Computed values

ZnCd2STe2 (space group Cm) / DFT-r2SCAN / formation energy per atom: -0.65 eV/atom